RuLiF6 in P312
functional: GGA-PBEsol
volume per atom: 12 Å3/atom

LaIr3Ni2 in P6/mmm
functional: r²SCAN
unit-cell edge length a: 5.275 Å
unit cell dimension c: 4.035 Å
density: 14.23 g cm⁻³
mean nearest-neighbour distance: 2.614 Å

GeTe2 in P-3m1
functional: HISS
wavenumber of the lowest-lying optical phonon at the Brillouin zone centre (negative if imaginary): 115.0 cm⁻¹

Al2GaPAs2 in I-4m2, -1% uniaxial strain parallel to [001]
functional: PET-MAD-S 1.6 (machine-learned potential)
volume per atom: 22 Å3/atom

Ag2ZnSnS4 in I-42m, +0.5% biaxial strain in the (110) plane
functional: vdW-DF3-opt1
volume per atom: 23 Å3/atom

C2Si3 in Cm
functional: GGA-PBEsol
volume per atom: 12 Å3/atom

ordered K0.5Na0.5SbO2 in C2
functional: r2SCAN+D3(BJ)-ATM
directional harmonic mean hole mass ⟨1/mh*⟩⁻¹: 1.513 mₑ

Nb3HfN4 in I4/mmm
functional: MACE-MPA-0 (machine-learned potential)
formation energy per atom: -1.2 eV/atom

InTl3Ba4P4 in Cm
functional: GGA-PBEsol
volume per atom: 31 Å3/atom

GaBNSb in P3m1
functional: GGA-PBEsol
computed Eg: 0.0 eV

CsH2N in Cm, -1% isotropic strain within the (100) plane
functional: HSE
remark: without LO-TO splitting
maximum zone-center phonon frequency (no LO-TO splitting): 3475 cm⁻¹

SnGe2Se6 in C2/c
functional: GGA-PBEsol
directional harmonic mean hole mass ⟨1/mh*⟩⁻¹: 0.369 mₑ
shear modulus (VRH average): 10.98 GPa
Young's modulus E in the Hill approximation: 27.53 GPa
ν (Hill average): 0.253
longitudinal wave velocity of the polycrystalline aggregate: 2.598 km/s

SnHgCu2S4 in I-42m, +1.5% isotropic strain within the (001) plane
functional: GGA-PBEsol
remark: without LO-TO splitting
maximum zone-center phonon frequency (no LO-TO splitting): 333 cm⁻¹

Zn4RhIrSi2 in P-6m2
functional: LDA
volume per atom: 14 Å3/atom

Cu3K3P2 in R-3m
functional: GGA-PBEsol
remark: without LO-TO splitting
maximum zone-center phonon frequency (no LO-TO splitting): 375 cm⁻¹

Sc4CdC2S in P-6m2, at the lattice parameters of MgSc4C2S
functional: GGA-PBEsol
resistivity ρ at 300 K: 93 μΩ·cm